- intermetallic Au3Cu (space group No. 123), (110) face, t_film = 4.1 Å: rev-vdW-DF2 (remark: doubtful: it includes the strain energy of another functional's geometry) surface energy 1.3 J/m²
- TaC (space group F-43m), (110) surface, 10.2 Å film: rev-vdW-DF2 (remark: doubtful: it includes the strain energy of another functional's geometry) surface energy 2.5 J/m² [experiment: TaC (phase not stated): mean surface energy = 1.29 J/m² (1373 K)]
- rhodium boride (RhB) (space group No. 194), (10-10) face, t_film = 5.8 Å: DFT-PBEsol surface energy 2.7 J/m²
- Zn2PI (space group P3m1), (11-20) surface, 6.0 Å film: PET-OMat-S (machine-learned potential) surface energy 0.2 J/m²
- ordered Hf0.5Zr0.5N (space group No. 123), (110) face, t_film = 6.8 Å: PET-MAD-S 1.6 (machine-learned potential) surface energy 1.4 J/m²
- ordered PbS0.5Se0.5 (space group No. 166), (11-20) face, t_film = 4.2 Å: DFT-PBEsol surface energy 0.3 J/m²
- hafnium cobalt iridium silicide (HfCoIrSi2) (space group No. 67), (110) face, t_film = 9.5 Å: DFT-r2SCAN (remark: doubtful: it includes the strain energy of another functional's geometry) surface energy 2.1 J/m²
- ordered Cd0.5Zn0.5O (space group No. 156), (11-20) face, t_film = 10.1 Å: DFT (LDA) (remark: doubtful: it includes the strain energy of another functional's geometry) surface energy 0.9 J/m²
- rutile VO2 (space group P42/mnm), (001) surface, 4.3 Å film: PET-OMat-S (machine-learned potential) surface energy 1.7 J/m²
- Si2CGe (space group No. 156), (11-20) face, t_film = 8.7 Å: PET-OMat-S (machine-learned potential) surface energy 0.8 J/m²
- NaBiS2 (space group R-3m), (11-20) surface, 8.1 Å film: DFT-PBEsol surface energy 0.5 J/m²
- HfTiO4 (space group C2), (100) surface, 9.7 Å film: CHGNet 0.3.0 (machine-learned potential) surface energy 0.8 J/m²
- ordered chalcopyrite SnZnP2, (110) face, t_film = 6.0 Å: PBEsol+D3 (remark: doubtful: it includes the strain energy of another functional's geometry) surface energy 1.1 J/m²
- MgHgS2 (space group P4/mmm), (110) surface, 16.3 Å film: DFT-PBEsol (remark: doubtful: it includes the strain energy of another functional's geometry) surface energy 0.4 J/m²
- ordered Ta0.75Nb0.25C (space group No. 12), (010) face, t_film = 6.3 Å: DFT-r2SCAN surface energy 3.4 J/m²
- HfWC (space group P3m1), (11-20) surface, 6.2 Å film: SevenNet-0 (machine-learned potential) surface energy 2.5 J/m²